Relaxed structures from a DFT study of the etch step (*Ge)2(*GeH)Ge(SH) + H2O(g) → (*Ge)2Ge(OH)(SH) + *GeH2 (H2O breaking the Ge-Ge dimer bond) on Ge(100)-(2×1), with one SH and one H on each dimer, and every SH on the same side of the row

They can include metastable forms and reference structures, such as a clean host or a free molecule. Learned potentials proposed many of the starting structures, and made any amorphous part.

A slab (Ge56H26OS4), relaxed in r2SCAN+rVV10 with the first 32 atoms held:
87
Lattice="11.3135 0 0 0 11.3135 0 0 0 27.5" pbc="T T F"
H 3.677 0.849 6.008
H 9.332 0.846 6.002
H 4.809 1.98 6.006
H 10.468 1.982 6.001
H 0.847 3.673 6.001
H 6.505 3.678 6.008
H 1.982 4.81 6.002
H 7.637 4.81 6.006
H 3.674 6.501 6
H 9.333 6.506 6.008
H 4.812 7.637 6.001
H 10.465 7.64 6.005
H 0.85 9.334 6.009
H 6.503 9.33 6.001
H 1.98 10.467 6.006
H 7.641 10.466 6
Ge 2.828 0 6.938
Ge 8.485 0 6.938
Ge 0 2.828 6.938
Ge 5.657 2.828 6.938
Ge 2.828 5.657 6.938
Ge 8.485 5.657 6.938
Ge 0 8.485 6.938
Ge 5.657 8.485 6.938
Ge 1.414 1.414 8.353
Ge 7.071 1.414 8.353
Ge 4.243 4.243 8.353
Ge 9.899 4.243 8.353
Ge 1.414 7.071 8.353
Ge 7.071 7.071 8.353
Ge 4.243 9.899 8.353
Ge 9.899 9.899 8.353
Ge 11.288 0.023 9.761
Ge 8.506 2.807 9.757
Ge 2.809 2.85 9.762
Ge 0.023 5.635 9.757
Ge 5.635 5.676 9.762
Ge 2.849 8.464 9.756
Ge 8.463 8.509 9.76
Ge 5.677 11.294 9.758
Ge 4.248 1.416 11.092
Ge 7.073 4.24 11.09
Ge 9.902 7.072 11.084
Ge 1.415 9.9 11.082
Ge 9.894 1.417 11.255
Ge 1.414 4.243 11.253
Ge 4.238 7.07 11.251
Ge 7.068 9.904 11.253
Ge 8.495 5.652 12.448
Ge 0.012 8.476 12.449
Ge 2.833 11.307 12.446
Ge 5.674 2.816 12.466
Ge 8.474 0.01 12.717
Ge 11.306 2.837 12.711
Ge 2.822 5.661 12.715
Ge 5.646 8.491 12.704
Ge 1.489 1.336 13.986
Ge 4.333 4.174 13.994
Ge 9.821 4.326 14.017
Ge 7.14 6.994 13.98
Ge 1.333 7.148 14.025
Ge 9.977 9.824 13.978
Ge 4.16 9.978 14.009
Ge 6.995 1.49 14.051
Ge 3.356 2.306 15.242
Ge 9.006 7.967 15.239
Ge 0.529 10.784 15.247
Ge 5.122 0.511 15.289
Ge 7.982 3.35 15.3
Ge 6.213 5.126 15.267
Ge 10.781 6.185 15.284
Ge 2.306 9.01 15.276
H 5.451 0.085 16.725
H 8.39 3.019 16.739
H 11.137 5.826 16.734
H 2.669 8.657 16.727
H 3.329 4.151 17.231
S 11.303 0.219 17.292
S 2.682 2.969 17.305
S 5.701 5.858 17.333
S 8.425 8.755 17.259
H 7.759 7.638 17.624
H 10.762 10.366 17.695
O 5.864 2.619 17.936
H 5.901 4.642 17.893
H 4.913 2.438 18.018
H 6.311 1.908 18.405

A slab (Ge56H26OS4), relaxed in r2SCAN+rVV10 with the first 32 atoms held:
87
Lattice="11.3135 0 0 0 11.3135 0 0 0 27.5" pbc="T T F"
H 3.677 0.849 6.008
H 9.332 0.846 6.002
H 4.809 1.98 6.006
H 10.468 1.982 6.001
H 0.847 3.673 6.001
H 6.505 3.678 6.008
H 1.982 4.81 6.002
H 7.637 4.81 6.006
H 3.674 6.501 6
H 9.333 6.506 6.008
H 4.812 7.637 6.001
H 10.465 7.64 6.005
H 0.85 9.334 6.009
H 6.503 9.33 6.001
H 1.98 10.467 6.006
H 7.641 10.466 6
Ge 2.828 0 6.938
Ge 8.485 0 6.938
Ge 0 2.828 6.938
Ge 5.657 2.828 6.938
Ge 2.828 5.657 6.938
Ge 8.485 5.657 6.938
Ge 0 8.485 6.938
Ge 5.657 8.485 6.938
Ge 1.414 1.414 8.353
Ge 7.071 1.414 8.353
Ge 4.243 4.243 8.353
Ge 9.899 4.243 8.353
Ge 1.414 7.071 8.353
Ge 7.071 7.071 8.353
Ge 4.243 9.899 8.353
Ge 9.899 9.899 8.353
Ge 11.288 0.023 9.761
Ge 2.81 2.85 9.762
Ge 8.503 2.808 9.758
Ge 0.024 5.635 9.756
Ge 5.635 5.676 9.763
Ge 2.85 8.462 9.755
Ge 8.462 8.511 9.761
Ge 5.677 11.295 9.758
Ge 4.251 1.419 11.094
Ge 7.069 4.238 11.094
Ge 9.903 7.071 11.079
Ge 1.415 9.898 11.079
Ge 9.89 1.417 11.253
Ge 1.417 4.245 11.253
Ge 4.239 7.069 11.253
Ge 7.067 9.906 11.254
Ge 8.497 5.652 12.443
Ge 0.012 8.475 12.446
Ge 2.836 11.304 12.442
Ge 5.67 2.818 12.477
Ge 8.468 0.016 12.721
Ge 11.302 2.84 12.702
Ge 2.829 5.656 12.719
Ge 5.646 8.493 12.705
Ge 1.484 1.337 13.968
Ge 4.328 4.169 14.016
Ge 9.816 4.321 14.012
Ge 7.146 6.995 13.974
Ge 1.337 7.148 14.019
Ge 9.973 9.823 13.973
Ge 4.165 9.986 14.013
Ge 6.992 1.495 14.065
Ge 3.344 2.289 15.242
Ge 9.021 7.954 15.232
Ge 0.529 10.784 15.231
Ge 5.126 0.511 15.311
Ge 7.978 3.359 15.31
Ge 6.212 5.136 15.269
Ge 10.79 6.176 15.273
Ge 2.306 9.011 15.272
H 5.448 0.091 16.746
H 8.431 3.031 16.735
H 11.139 5.823 16.727
H 2.661 8.661 16.726
H 5.577 7.14 16.981
S 11.268 0.231 17.268
S 2.664 3.035 17.267
S 5.679 5.847 17.344
S 8.486 8.715 17.28
H 2.106 1.863 17.636
O 5.874 2.733 17.613
H 8.01 7.53 17.715
H 10.795 10.362 17.709
H 4.931 2.837 17.83
H 6.35 3.084 18.371

A slab (Ge56H26OS4), relaxed in r2SCAN+rVV10 with the first 32 atoms held:
87
Lattice="11.3135 0 0 0 11.3135 0 0 0 27.5" pbc="T T F"
H 3.677 0.849 6.008
H 9.332 0.846 6.002
H 4.809 1.98 6.006
H 10.468 1.982 6.001
H 0.847 3.673 6.001
H 6.505 3.678 6.008
H 1.982 4.81 6.002
H 7.637 4.81 6.006
H 3.674 6.501 6
H 9.333 6.506 6.008
H 4.812 7.637 6.001
H 10.465 7.64 6.005
H 0.85 9.334 6.009
H 6.503 9.33 6.001
H 1.98 10.467 6.006
H 7.641 10.466 6
Ge 2.828 0 6.938
Ge 8.485 0 6.938
Ge 0 2.828 6.938
Ge 5.657 2.828 6.938
Ge 2.828 5.657 6.938
Ge 8.485 5.657 6.938
Ge 0 8.485 6.938
Ge 5.657 8.485 6.938
Ge 1.414 1.414 8.353
Ge 7.071 1.414 8.353
Ge 4.243 4.243 8.353
Ge 9.899 4.243 8.353
Ge 1.414 7.071 8.353
Ge 7.071 7.071 8.353
Ge 4.243 9.899 8.353
Ge 9.899 9.899 8.353
Ge 11.291 0.025 9.761
Ge 8.507 2.808 9.757
Ge 2.802 2.851 9.761
Ge 0.021 5.635 9.758
Ge 5.638 5.679 9.761
Ge 2.85 8.465 9.756
Ge 8.463 8.504 9.763
Ge 5.678 11.291 9.756
Ge 4.241 1.411 11.081
Ge 7.075 4.241 11.089
Ge 9.899 7.065 11.092
Ge 1.416 9.902 11.083
Ge 9.897 1.42 11.255
Ge 1.407 4.245 11.257
Ge 4.243 7.074 11.251
Ge 7.068 9.899 11.253
Ge 5.661 2.818 12.442
Ge 0.009 8.48 12.445
Ge 8.502 5.636 12.466
Ge 2.839 11.303 12.451
Ge 8.471 0.011 12.706
Ge 11.302 2.838 12.724
Ge 2.822 5.669 12.706
Ge 5.65 8.491 12.717
Ge 1.493 1.335 13.983
Ge 6.987 1.498 14.012
Ge 4.319 4.166 13.975
Ge 7.141 6.977 13.991
Ge 1.335 7.155 14.013
Ge 9.97 9.825 13.976
Ge 4.161 9.979 14.028
Ge 9.818 4.314 14.06
Ge 3.35 2.307 15.246
Ge 9.014 7.951 15.236
Ge 0.507 10.799 15.249
Ge 5.13 0.533 15.278
Ge 7.953 3.331 15.312
Ge 6.182 5.105 15.265
Ge 10.804 6.187 15.293
Ge 2.289 9.02 15.281
H 5.496 0.176 16.727
H 8.283 2.872 16.734
H 11.232 5.872 16.731
H 2.65 8.649 16.729
H 4.278 6.078 16.9
H 7.148 8.098 17.233
S 11.187 0.192 17.288
S 2.613 2.888 17.281
S 5.497 5.705 17.337
S 8.395 8.604 17.326
H 10.042 10.797 17.29
H 3.744 3.553 17.604
O 8.573 5.365 17.639
H 8.683 6.297 17.885
H 9.202 4.88 18.181

A slab (Ge56H26OS4), relaxed in r2SCAN+rVV10 with the first 32 atoms held:
87
Lattice="11.3135 0 0 0 11.3135 0 0 0 27.5" pbc="T T F"
H 3.677 0.849 6.008
H 9.332 0.846 6.002
H 4.809 1.98 6.006
H 10.468 1.982 6.001
H 0.847 3.673 6.001
H 6.505 3.678 6.008
H 1.982 4.81 6.002
H 7.637 4.81 6.006
H 3.674 6.501 6
H 9.333 6.506 6.008
H 4.812 7.637 6.001
H 10.465 7.64 6.005
H 0.85 9.334 6.009
H 6.503 9.33 6.001
H 1.98 10.467 6.006
H 7.641 10.466 6
Ge 2.828 0 6.938
Ge 8.485 0 6.938
Ge 0 2.828 6.938
Ge 5.657 2.828 6.938
Ge 2.828 5.657 6.938
Ge 8.485 5.657 6.938
Ge 0 8.485 6.938
Ge 5.657 8.485 6.938
Ge 1.414 1.414 8.353
Ge 7.071 1.414 8.353
Ge 4.243 4.243 8.353
Ge 9.899 4.243 8.353
Ge 1.414 7.071 8.353
Ge 7.071 7.071 8.353
Ge 4.243 9.899 8.353
Ge 9.899 9.899 8.353
Ge 11.288 0.023 9.761
Ge 2.81 2.85 9.762
Ge 8.506 2.806 9.756
Ge 0.024 5.635 9.756
Ge 5.635 5.676 9.761
Ge 2.849 8.464 9.756
Ge 8.463 8.511 9.76
Ge 5.677 11.294 9.757
Ge 4.248 1.415 11.091
Ge 7.073 4.237 11.088
Ge 9.903 7.073 11.08
Ge 1.414 9.9 11.082
Ge 4.239 7.071 11.249
Ge 9.893 1.417 11.255
Ge 1.414 4.242 11.252
Ge 7.068 9.906 11.254
Ge 8.496 5.651 12.44
Ge 0.011 8.476 12.448
Ge 2.832 11.309 12.446
Ge 5.676 2.813 12.466
Ge 8.472 0.014 12.72
Ge 11.305 2.837 12.709
Ge 2.825 5.66 12.712
Ge 5.646 8.493 12.703
Ge 1.488 1.339 13.985
Ge 4.333 4.169 13.991
Ge 9.816 4.326 14.011
Ge 7.144 6.993 13.971
Ge 1.335 7.147 14.021
Ge 9.976 9.825 13.977
Ge 4.164 9.985 14.008
Ge 6.993 1.494 14.061
Ge 3.348 2.312 15.248
Ge 9.01 7.961 15.232
Ge 0.527 10.787 15.245
Ge 5.115 0.518 15.3
Ge 7.98 3.361 15.308
Ge 6.206 5.131 15.263
Ge 10.784 6.181 15.277
Ge 2.305 9.013 15.269
H 5.438 0.077 16.733
H 8.431 3.031 16.733
H 11.132 5.827 16.73
H 2.668 8.657 16.721
H 5.296 7.05 16.923
H 3.346 4.159 17.233
S 11.293 0.209 17.291
S 2.662 2.996 17.295
S 5.637 5.815 17.344
S 8.429 8.724 17.265
O 5.907 2.735 17.639
H 7.851 7.569 17.655
H 10.752 10.353 17.685
H 4.986 2.598 17.908
H 6.424 2.115 18.161

A slab (Ge56H26OS4), relaxed in r2SCAN+rVV10 with the first 32 atoms held:
87
Lattice="11.3135 0 0 0 11.3135 0 0 0 27.5" pbc="T T F"
H 3.677 0.849 6.008
H 9.332 0.846 6.002
H 4.809 1.98 6.006
H 10.468 1.982 6.001
H 0.847 3.673 6.001
H 6.505 3.678 6.008
H 1.982 4.81 6.002
H 7.637 4.81 6.006
H 3.674 6.501 6
H 9.333 6.506 6.008
H 4.812 7.637 6.001
H 10.465 7.64 6.005
H 0.85 9.334 6.009
H 6.503 9.33 6.001
H 1.98 10.467 6.006
H 7.641 10.466 6
Ge 2.828 0 6.938
Ge 8.485 0 6.938
Ge 0 2.828 6.938
Ge 5.657 2.828 6.938
Ge 2.828 5.657 6.938
Ge 8.485 5.657 6.938
Ge 0 8.485 6.938
Ge 5.657 8.485 6.938
Ge 1.414 1.414 8.353
Ge 7.071 1.414 8.353
Ge 4.243 4.243 8.353
Ge 9.899 4.243 8.353
Ge 1.414 7.071 8.353
Ge 7.071 7.071 8.353
Ge 4.243 9.899 8.353
Ge 9.899 9.899 8.353
Ge 11.289 0.025 9.764
Ge 2.833 2.839 9.761
Ge 8.515 2.802 9.758
Ge 0.003 5.643 9.751
Ge 5.63 5.684 9.763
Ge 2.846 8.472 9.758
Ge 8.472 8.481 9.762
Ge 5.671 11.304 9.754
Ge 4.277 1.429 11.134
Ge 7.076 4.242 11.078
Ge 9.878 7.034 11.135
Ge 1.415 9.906 11.094
Ge 1.415 4.249 11.192
Ge 7.062 9.89 11.203
Ge 9.9 1.417 11.265
Ge 4.234 7.084 11.253
Ge 2.834 0.008 12.47
Ge 5.719 2.856 12.51
Ge 8.45 5.599 12.524
Ge 11.31 8.477 12.453
Ge 0.027 2.876 12.672
Ge 2.776 5.671 12.664
Ge 5.649 8.522 12.689
Ge 8.437 11.294 12.665
Ge 4.238 4.171 13.936
Ge 1.473 1.364 13.993
Ge 7.025 1.458 14.047
Ge 9.86 4.292 14.047
Ge 7.13 7.043 13.99
Ge 1.321 7.15 14.024
Ge 9.947 9.833 13.959
Ge 4.162 9.987 14.032
Ge 0.511 10.78 15.211
Ge 5.138 0.529 15.294
H 9.884 1.438 15.268
Ge 3.36 2.298 15.251
Ge 8.788 2.527 15.339
Ge 5.688 5.563 15.292
Ge 10.778 6.189 15.297
Ge 9.007 7.976 15.257
Ge 2.279 9.028 15.266
O 6.628 4.339 16.229
H 11.146 5.845 16.748
H 5.471 0.184 16.752
H 8.554 2.773 16.823
S 4.623 6.808 16.813
H 2.518 8.774 16.759
H 6.997 4.733 17.029
H 3.66 5.889 17.031
S 2.801 2.936 17.336
S 8.243 8.55 17.281
S 11.235 11.233 17.346
H 4.065 3.294 17.633
H 9.333 9.287 17.589
H 1.079 10.783 17.864

A slab (Ge56H26OS4), relaxed in r2SCAN+rVV10 with the first 32 atoms held:
87
Lattice="11.3135 0 0 0 11.3135 0 0 0 27.5" pbc="T T F"
H 3.677 0.849 6.008
H 9.332 0.846 6.002
H 4.809 1.98 6.006
H 10.468 1.982 6.001
H 0.847 3.673 6.001
H 6.505 3.678 6.008
H 1.982 4.81 6.002
H 7.637 4.81 6.006
H 3.674 6.501 6
H 9.333 6.506 6.008
H 4.812 7.637 6.001
H 10.465 7.64 6.005
H 0.85 9.334 6.009
H 6.503 9.33 6.001
H 1.98 10.467 6.006
H 7.641 10.466 6
Ge 2.828 0 6.938
Ge 8.485 0 6.938
Ge 0 2.828 6.938
Ge 5.657 2.828 6.938
Ge 2.828 5.657 6.938
Ge 8.485 5.657 6.938
Ge 0 8.485 6.938
Ge 5.657 8.485 6.938
Ge 1.414 1.414 8.353
Ge 7.071 1.414 8.353
Ge 4.243 4.243 8.353
Ge 9.899 4.243 8.353
Ge 1.414 7.071 8.353
Ge 7.071 7.071 8.353
Ge 4.243 9.899 8.353
Ge 9.899 9.899 8.353
Ge 11.288 0.026 9.765
Ge 2.833 2.84 9.761
Ge 8.511 2.803 9.761
Ge 0.007 5.64 9.753
Ge 5.63 5.683 9.765
Ge 2.846 8.468 9.756
Ge 8.474 8.479 9.76
Ge 5.67 11.309 9.752
Ge 4.277 1.434 11.135
Ge 7.07 4.241 11.087
Ge 9.879 7.032 11.133
Ge 1.413 9.9 11.089
Ge 1.42 4.246 11.198
Ge 7.066 9.896 11.191
Ge 9.898 1.419 11.267
Ge 4.232 7.079 11.255
Ge 2.834 0.004 12.456
Ge 5.712 2.858 12.526
Ge 8.453 5.599 12.526
Ge -0.001 8.473 12.451
Ge 0.026 2.874 12.675
Ge 2.78 5.665 12.678
Ge 5.645 8.538 12.669
Ge 8.438 11.291 12.666
Ge 1.486 1.359 13.98
Ge 7.017 1.446 14.049
Ge 4.251 4.181 13.976
Ge 1.319 7.145 14.024
Ge 7.135 7.08 13.962
Ge 9.956 9.833 13.959
Ge 4.164 9.993 14.021
Ge 9.863 4.295 14.054
H 9.88 1.421 15.224
Ge 0.531 10.774 15.207
Ge 5.124 0.531 15.305
Ge 3.338 2.308 15.272
Ge 8.789 2.521 15.326
Ge 5.748 5.589 15.288
Ge 10.779 6.187 15.307
Ge 9.012 7.98 15.253
Ge 2.293 9.018 15.256
O 6.965 4.565 16.14
H 2.571 8.747 16.736
H 5.474 0.157 16.752
H 8.584 2.715 16.825
H 11.145 5.85 16.759
S 4.516 6.528 16.908
H 6.676 4.359 17.036
H 10.593 0.774 17.254
S 2.615 2.926 17.307
H 5.495 7.344 17.346
S 8.248 8.595 17.268
H 3.482 3.95 17.426
S 0.168 11.088 17.409
H 9.325 9.357 17.562

A slab (Ge56H26OS4), relaxed in r2SCAN+rVV10 with the first 32 atoms held:
87
Lattice="11.3135 0 0 0 11.3135 0 0 0 27.5" pbc="T T F"
H 3.677 0.849 6.008
H 9.332 0.846 6.002
H 4.809 1.98 6.006
H 10.468 1.982 6.001
H 0.847 3.673 6.001
H 6.505 3.678 6.008
H 1.982 4.81 6.002
H 7.637 4.81 6.006
H 3.674 6.501 6
H 9.333 6.506 6.008
H 4.812 7.637 6.001
H 10.465 7.64 6.005
H 0.85 9.334 6.009
H 6.503 9.33 6.001
H 1.98 10.467 6.006
H 7.641 10.466 6
Ge 2.828 0 6.938
Ge 8.485 0 6.938
Ge 0 2.828 6.938
Ge 5.657 2.828 6.938
Ge 2.828 5.657 6.938
Ge 8.485 5.657 6.938
Ge 0 8.485 6.938
Ge 5.657 8.485 6.938
Ge 1.414 1.414 8.353
Ge 7.071 1.414 8.353
Ge 4.243 4.243 8.353
Ge 9.899 4.243 8.353
Ge 1.414 7.071 8.353
Ge 7.071 7.071 8.353
Ge 4.243 9.899 8.353
Ge 9.899 9.899 8.353
Ge 11.289 0.025 9.764
Ge 2.833 2.838 9.76
Ge 8.517 2.799 9.759
Ge 0.004 5.643 9.754
Ge 5.63 5.684 9.761
Ge 2.845 8.473 9.759
Ge 8.472 8.482 9.76
Ge 5.67 11.305 9.756
Ge 4.273 1.429 11.136
Ge 7.076 4.242 11.073
Ge 9.88 7.041 11.136
Ge 1.414 9.908 11.096
Ge 1.416 4.244 11.192
Ge 7.064 9.89 11.201
Ge 9.9 1.413 11.269
Ge 4.236 7.083 11.251
Ge 2.832 0.007 12.475
Ge 5.717 2.859 12.506
Ge 8.448 5.605 12.516
Ge 11.31 8.483 12.461
Ge 0.029 2.87 12.674
Ge 2.779 5.669 12.659
Ge 5.651 8.523 12.686
Ge 8.436 11.289 12.671
Ge 4.244 4.176 13.936
Ge 1.472 1.357 14.004
Ge 7.023 1.464 14.04
Ge 9.853 4.291 14.031
Ge 7.126 7.042 13.991
Ge 1.339 7.158 14.017
Ge 9.955 9.841 13.982
Ge 4.16 9.981 14.033
H 9.886 1.442 15.214
Ge 3.359 2.307 15.25
Ge 9.038 7.942 15.244
Ge 0.514 10.788 15.249
Ge 5.134 0.533 15.285
Ge 8.794 2.524 15.323
Ge 5.695 5.56 15.301
Ge 10.804 6.169 15.274
Ge 2.279 9.032 15.274
O 6.652 4.338 16.222
H 5.478 0.188 16.744
H 11.149 5.837 16.735
H 8.578 2.757 16.811
S 4.643 6.793 16.838
H 2.536 8.748 16.754
H 7.01 4.732 17.028
H 3.644 5.904 17.015
H 7.582 9.212 17.174
S 2.77 2.96 17.319
S 0.058 0.008 17.38
S 8.563 8.323 17.417
H 10.506 10.296 17.536
H 4.034 3.273 17.662

A slab (Ge56H26OS4), relaxed in r2SCAN+rVV10 with the first 32 atoms held:
87
Lattice="11.3135 0 0 0 11.3135 0 0 0 27.5" pbc="T T F"
H 3.677 0.849 6.008
H 9.332 0.846 6.002
H 4.809 1.98 6.006
H 10.468 1.982 6.001
H 0.847 3.673 6.001
H 6.505 3.678 6.008
H 1.982 4.81 6.002
H 7.637 4.81 6.006
H 3.674 6.502 6
H 9.333 6.506 6.008
H 4.812 7.638 6.001
H 10.465 7.64 6.005
H 0.85 9.334 6.009
H 6.503 9.33 6.001
H 1.98 10.467 6.006
H 7.641 10.466 6
Ge 2.828 0 6.938
Ge 8.485 0 6.938
Ge 0 2.828 6.938
Ge 5.657 2.828 6.938
Ge 2.828 5.657 6.938
Ge 8.485 5.657 6.938
Ge 0 8.485 6.938
Ge 5.657 8.485 6.938
Ge 1.414 1.414 8.353
Ge 7.071 1.414 8.353
Ge 4.243 4.243 8.353
Ge 9.899 4.243 8.353
Ge 1.414 7.071 8.353
Ge 7.071 7.071 8.353
Ge 4.243 9.899 8.353
Ge 9.899 9.899 8.353
Ge 11.288 0.024 9.764
Ge 2.833 2.841 9.761
Ge 8.512 2.799 9.759
Ge 0.01 5.642 9.754
Ge 5.63 5.684 9.763
Ge 2.842 8.469 9.758
Ge 8.474 8.481 9.761
Ge 5.67 11.311 9.752
Ge 4.279 1.437 11.135
Ge 7.072 4.239 11.077
Ge 9.885 7.038 11.133
Ge 1.409 9.901 11.093
Ge 1.423 4.249 11.201
Ge 7.064 9.897 11.191
Ge 9.896 1.413 11.265
Ge 4.229 7.078 11.252
Ge 2.836 0.005 12.455
Ge 5.714 2.865 12.523
Ge 8.457 5.597 12.508
Ge 11.306 8.482 12.468
Ge 0.02 2.876 12.666
Ge 2.789 5.663 12.685
Ge 5.642 8.536 12.663
Ge 8.436 11.287 12.67
Ge 7.14 7.073 13.938
Ge 1.48 1.365 13.965
Ge 7.021 1.456 14.043
Ge 4.267 4.185 13.987
Ge 9.854 4.289 14.042
Ge 1.328 7.15 14.028
Ge 9.95 9.842 13.99
Ge 4.163 9.99 14.021
H 9.879 1.429 15.237
Ge 9.018 7.953 15.245
Ge 0.535 10.799 15.213
Ge 5.128 0.531 15.292
Ge 3.343 2.304 15.256
Ge 8.791 2.522 15.331
Ge 5.751 5.619 15.292
Ge 10.786 6.174 15.289
Ge 2.288 9.03 15.265
O 6.967 4.653 16.212
H 5.469 0.167 16.745
H 11.129 5.843 16.749
H 8.558 2.745 16.818
S 4.533 6.688 16.832
H 2.546 8.781 16.753
H 6.577 4.302 17.021
H 5.462 7.644 17.037
S 0.113 0.094 17.345
S 2.803 3.077 17.287
S 8.404 8.54 17.331
H 2.155 1.951 17.655
H 8.105 7.274 17.68
H 0.254 10.165 17.839
